Simulation summary

- lanthanum dicyanamide(021) slab (Cmcm, no. 63), terminated by N over 2 C, 2 N, N and 2 C, from the bulk band edges: r2SCAN electron affinity 3.28 eV
- La<sub>4</sub>O<sub>9</sub>Sr<sub>3</sub>(201) slab (Cc, no. 9), terminated by SrO over Sr, from the bulk band edges: HSE06 electron affinity -1.38 eV
- Y2GeO5 (C2/c), (10-1) surface, ending in O over O and Y, from the bulk band edges: HSE06 electron affinity 2.24 eV
- CdMgP<sub>4</sub>Si<sub>2</sub>(001) slab (I-4, no. 82), terminated by half a layer of P over MgSi, from the bulk band edges: r2SCAN electron affinity 4.23 eV
- Ag2HgSnTe3S (Cm), (11-1) surface, ending in Te over Sn, from the bulk band edges: r2SCAN+rVV10 electron affinity 4.92 eV
- Cu2Mn3O8 (C2/m), (100) surface, ending in Cu over 2 O, from the bulk band edges: HSE06 electron affinity 4.47 eV
- nickel perrhenate(110) slab (C2/m, no. 12), terminated by half a layer of O over half a layer of O and Re, from the bulk band edges: HSE06 electron affinity 4.99 eV
- Sr8Bi4OF2 (I4/mmm), (103) surface, ending in Sr over F, from the bulk band edges: HSE06 electron affinity 1.11 eV
- Cu<sub>2</sub>HgS<sub>3</sub>SeSi(110) slab (Cm, no. 8), terminated by half a layer of Hg over S, from the bulk band edges: HSE06 electron affinity 4.23 eV
- UOF4 (R3m), (11-20) surface, ending in 2 F over F, from the bulk band edges: r2SCAN electron affinity 6.87 eV
- Sr2TmSbO6 (P21/c), (010) surface, ending in O over O and SrO, from the bulk band edges: HSE06 (remark: 4f levels left out) electron affinity 1.76 eV
- NiO<sub>6</sub>RuSr(021) slab (C2, no. 5), terminated by O over Ni, from the bulk band edges: r2SCAN+U electron affinity 5.13 eV
- Ge<sub>4</sub>Se<sub>3</sub>Te(11-20) slab (R3m, no. 160), terminated by half a layer of Ge<sub>2</sub>Se<sub>2</sub> over Ge<sub>2</sub>TeSe, from the bulk band edges: HSE06 electron affinity 4.13 eV
- chalcopyrite zinc germanium arsenide(110) slab, terminated by ZnGeAs<sub>2</sub> over ZnGeAs<sub>2</sub>, from the bulk band edges: HSE06 electron affinity 4.18 eV [experimental value: ZnGeAs2 (chalcopyrite, I-42d): electron affinity 4.2 eV]
- columbite-type nickel metavanadate(110) slab (Pbcn, no. 60), terminated by O over O and NiV, from the bulk band edges: HSE06 electron affinity 5.91 eV
- Li<sub>2</sub>O<sub>11</sub>Ta<sub>4</sub>(10-14) slab (R-3c, no. 167), terminated by O (out of TaO<sub>2</sub>) over Li, TaO (out of TaO<sub>2</sub>) and O, from the bulk band edges: HSE06 electron affinity 2.05 eV
- Cu<sub>2</sub>La<sub>2</sub>O<sub>5</sub>(001) slab (C2/c, no. 15), terminated by Cu over CuO<sub>2</sub>, from the bulk band edges: HSE06 electron affinity 2.83 eV
- nickel sulfate(112) slab (Cmcm, no. 63), terminated by O over O, from the bulk band edges: r2SCAN+U electron affinity 4.58 eV
- Ba3Sr3As2P4 (P-62m), (10-10) surface, ending in Ba over 2 P, from the bulk band edges: HSE06 electron affinity 1.71 eV
- hexagonal Ga2S3 (P61), (11-20) surface, ending in Ga5S9 over Ga, from the bulk band edges: HSE06 electron affinity 4.08 eV
- wurtzite MgTe (P63mc), (10-10) surface, ending in MgTe over MgTe, from the bulk band edges: HSE06 electron affinity 3.05 eV
- Sr3SiO5 (I4/mcm), (100) surface, ending in Sr over 2 O, from the bulk band edges: HSE06 electron affinity -1.14 eV
- Ge<sub>3</sub>O<sub>8</sub>Sn(011) slab (Immm, no. 71), terminated by 2 O over SnGe, from the bulk band edges: HSE06 electron affinity 5.99 eV
- tuite (tricalcium phosphate), (01-12) slab, terminated by O over Ca, O and P, from the bulk band edges: r2SCAN electron affinity 0.74 eV
- Sc<sub>2</sub>Se<sub>2</sub>Te(001) slab (Immm, no. 71), terminated by half a layer of Te over Sc, from the bulk band edges: r2SCAN+rVV10 electron affinity 5.18 eV
- CoGeLi<sub>2</sub>S<sub>4</sub>(010) slab (Pc, no. 7), terminated by LiCoS<sub>2</sub> over S, from the bulk band edges: r2SCAN electron affinity 4.32 eV
- MgMnO<sub>6</sub>Y<sub>2</sub>(110) slab (C2/m, no. 12), terminated by half a layer of Mg over O, from the bulk band edges: r2SCAN+U electron affinity 1.82 eV
- AgLaO<sub>8</sub>Se<sub>2</sub>(001) slab (P-1, no. 2), terminated by O over O and O, from the bulk band edges: r2SCAN electron affinity 4.40 eV
- cubic barium chloride(111) slab (Fm-3m, no. 225), terminated by Cl over Ba, from the bulk band edges: r2SCAN+rVV10 electron affinity 1.58 eV
- HfNi<sub>4</sub>Sb<sub>4</sub>Ti<sub>2</sub>(001) slab (I-42m, no. 121), terminated by HfSb<sub>2</sub> over 2 Ni, from the bulk band edges: r2SCAN electron affinity 3.95 eV
- C<sub>2</sub>NiSr(100) slab (Amm2, no. 38), terminated by half a layer of Sr over NiC<sub>2</sub>, from the bulk band edges: r2SCAN electron affinity 2.02 eV
- AgGaGeO<sub>4</sub>(110) slab (I-4, no. 82), terminated by O over AgGa, from the bulk band edges: r2SCAN electron affinity 5.42 eV